Calculated properties

Ru2Co3Ag [P4/mmm] by MACE-MPA-0 (machine-learned potential) => shear modulus (Hill average) 95.97 GPa, Young's modulus (Hill average) 242.7 GPa, elastic constant C11 356.0 GPa, elastic constant C12 78.57 GPa, elastic constant C13 120.6 GPa, elastic constant C33 217.5 GPa
CoAgNi$_{4}$Ga$_{2}$ [I4/mmm] by SevenNet-0 (machine-learned potential) => shear modulus (Hill average) 54.26 GPa, Young's modulus (Hill average) 147.7 GPa, highest zone-centre vibration of the computed cell 279.0 cm⁻¹, Poisson's ratio (Hill average) 0.361, longitudinal speed of sound in a polycrystal 5.234 km/s, transverse speed of sound in a polycrystal 2.442 km/s
Ga4AlSb3As2 [Imm2] by MACE-MPA-0 (machine-learned potential) => shear modulus (Hill average) 26.54 GPa, Young's modulus (Hill average) 68.07 GPa, Poisson's ratio (Hill average) 0.282, Vickers hardness (empirical estimate) 4.008 GPa, longitudinal speed of sound in a polycrystal 4.188 km/s, transverse speed of sound in a polycrystal 2.307 km/s
ordered Hg$_{0.4}$Zn$_{0.6}$S [R3m] by Stillinger-Weber (force field) => shear modulus (Hill average) 27.79 GPa, Young's modulus (Hill average) 75.35 GPa, elastic constant C11 131.2 GPa, elastic constant C12 67.84 GPa, elastic constant C13 64.28 GPa, elastic constant C33 128.5 GPa
Mg$_{2}$InSbN$_{4}$ [Pmn2$_{1}$] by DFT (PBEsol) => shear modulus (Hill average) 59.07 GPa, Young's modulus (Hill average) 153.3 GPa, Poisson's ratio (Hill average) 0.297, longitudinal speed of sound in a polycrystal 6.344 km/s, transverse speed of sound in a polycrystal 3.408 km/s, elastic Debye temperature 470.9 K
Cs$_{2}$LaBiSe$_{4}$ [P2/m] by PET-OMat-S (machine-learned potential) => shear modulus (Hill average) 17.58 GPa, Young's modulus (Hill average) 44.24 GPa, Poisson's ratio (Hill average) 0.258, longitudinal speed of sound in a polycrystal 3.170 km/s, transverse speed of sound in a polycrystal 1.810 km/s, elastic Debye temperature 181.4 K
K$_{4}$Pd$_{2}$S$_{3}$O$_{3}$ [Cm] by DFT (PBEsol) => shear modulus (Hill average) 15.81 GPa, Young's modulus (Hill average) 41.70 GPa, highest zone-centre vibration of the computed cell 439.9 cm⁻¹, energy of mixing from K2PdO3 and K2PdS3 in the C2/m structure 75.39 meV/atom, Poisson's ratio (Hill average) 0.319, longitudinal speed of sound in a polycrystal 3.995 km/s
SrCaMgAsSb [Cmc2$_{1}$] by PET-OMat-S (machine-learned potential) => shear modulus (Hill average) 22.30 GPa, Young's modulus (Hill average) 55.41 GPa, Poisson's ratio (Hill average) 0.242, longitudinal speed of sound in a polycrystal 4.119 km/s, transverse speed of sound in a polycrystal 2.401 km/s, elastic Debye temperature 255.4 K
Sn$_{2}$PbSiO$_{8}$ [C2/m] by PET-MAD-S 1.6 (machine-learned potential) => shear modulus (Hill average) 100.3 GPa, Young's modulus (Hill average) 256.9 GPa, Poisson's ratio (Hill average) 0.281, longitudinal speed of sound in a polycrystal 6.692 km/s, transverse speed of sound in a polycrystal 3.693 km/s, elastic Debye temperature 545.9 K
ScBr$_{2}$Cl [C2/m] by PET-OMat-S+D3(BJ) (machine-learned potential) => shear modulus (Hill average) 7.23 GPa, Young's modulus (Hill average) 18.48 GPa, highest zone-centre vibration of the computed cell 318.4 cm⁻¹, Poisson's ratio (Hill average) 0.278
Mg2Sc6O [Fm-3m] by PET-OMAD-S (machine-learned potential) => shear modulus (Hill average) 35.20 GPa, Young's modulus (Hill average) 88.78 GPa, elastic constant C11 88.30 GPa, elastic constant C12 48.78 GPa, elastic constant C44 51.79 GPa, Poisson's ratio (Hill average) 0.261
ScZnAlO$_{4}$ [R3m] by PET-OMAD-S (machine-learned potential) => shear modulus (Hill average) 66.70 GPa, Young's modulus (Hill average) 178.1 GPa, elastic constant C11 274.7 GPa, elastic constant C12 137.7 GPa, elastic constant C13 125.5 GPa, elastic constant C33 294.4 GPa
Ti$_{2}$ZnAl [P4/mmm] by SevenNet-0 (machine-learned potential) => shear modulus (Hill average) 26.56 GPa, Young's modulus (Hill average) 74.54 GPa, elastic constant C11 148.4 GPa, elastic constant C12 119.8 GPa, elastic constant C13 114.1 GPa, elastic constant C33 165.3 GPa
SrCuYS$_{3}$ [Cmcm] by MACE-MPA-0 (machine-learned potential) => shear modulus (Hill average) 25.37 GPa, Young's modulus (Hill average) 65.88 GPa, Poisson's ratio (Hill average) 0.298, longitudinal speed of sound in a polycrystal 4.558 km/s, transverse speed of sound in a polycrystal 2.444 km/s, elastic Debye temperature 290.4 K
WVC2 [Amm2] by PET-OMat-S (machine-learned potential) => shear modulus (Hill average) 203.2 GPa, Young's modulus (Hill average) 506.5 GPa, Poisson's ratio (Hill average) 0.246, longitudinal speed of sound in a polycrystal 7.462 km/s, transverse speed of sound in a polycrystal 4.330 km/s, elastic Debye temperature 665.9 K
ordered Ca$_{2}$BO$_{3}$Br$_{0.5}$Cl$_{0.5}$ [P3m1] by MACE-MPA-0+D3(BJ) (machine-learned potential) => shear modulus (Hill average) 22.76 GPa, Young's modulus (Hill average) 60.77 GPa, elastic constant C11 137.3 GPa, elastic constant C12 55.15 GPa, elastic constant C13 26.75 GPa, elastic constant C33 85.54 GPa
Sc$_{2}$ZrSe$_{4}$ [Cmmm] by PET-OMat-S (machine-learned potential) => shear modulus (Hill average) 40.01 GPa, Young's modulus (Hill average) 99.46 GPa, Poisson's ratio (Hill average) 0.243, longitudinal speed of sound in a polycrystal 4.767 km/s, transverse speed of sound in a polycrystal 2.778 km/s, elastic Debye temperature 323.8 K
TiFe$_{4}$Pd [F$\bar{4}$3m] by MACE-MPA-0 (machine-learned potential) => shear modulus (Hill average) 83.26 GPa, Young's modulus (Hill average) 213.2 GPa, elastic constant C11 254.2 GPa, elastic constant C12 115.1 GPa, elastic constant C44 93.92 GPa, Poisson's ratio (Hill average) 0.280
YGaSe2 [R-3m] by DFT (PBEsol) => shear modulus (Hill average) 29.10 GPa, Young's modulus (Hill average) 71.20 GPa, elastic constant C11 80.02 GPa, elastic constant C12 19.36 GPa, elastic constant C13 28.08 GPa, elastic constant C33 75.17 GPa
Mg$_{2}$GeSe$_{4}$ [Fd$\bar{3}$m] by SevenNet-0+D3(BJ) (machine-learned potential) => shear modulus (Hill average) 19.03 GPa, Young's modulus (Hill average) 52.01 GPa, elastic constant C11 85.74 GPa, elastic constant C12 54.69 GPa, elastic constant C44 21.80 GPa, Poisson's ratio (Hill average) 0.367
CsLiO$_{2}$Cl [Cm] by SevenNet-0 (machine-learned potential) => shear modulus (Hill average) 6.36 GPa, Young's modulus (Hill average) 16.67 GPa, Poisson's ratio (Hill average) 0.309, longitudinal speed of sound in a polycrystal 2.921 km/s, transverse speed of sound in a polycrystal 1.534 km/s, elastic Debye temperature 173.6 K
Ba$_{2}$SnS$_{3}$ [P$\bar{3}$m1] by PET-OMAD-S (machine-learned potential) => shear modulus (Hill average) 23.96 GPa, Young's modulus (Hill average) 61.89 GPa, elastic constant C11 79.48 GPa, elastic constant C12 29.58 GPa, elastic constant C13 39.93 GPa, elastic constant C33 67.74 GPa
ZrFeNiSi$_{2}$ [I$\bar{4}$m2] by MACE-MPA-0 (machine-learned potential) => shear modulus (Hill average) 88.00 GPa, Young's modulus (Hill average) 224.3 GPa, elastic constant C11 258.7 GPa, elastic constant C12 90.61 GPa, elastic constant C13 135.9 GPa, elastic constant C33 257.7 GPa
Cd3Al3Bi3SeS2 [Cm] by PET-OMat-S (machine-learned potential) => shear modulus (Hill average) 18.96 GPa, Young's modulus (Hill average) 48.98 GPa, Poisson's ratio (Hill average) 0.292, longitudinal speed of sound in a polycrystal 3.457 km/s, transverse speed of sound in a polycrystal 1.874 km/s, elastic Debye temperature 199.4 K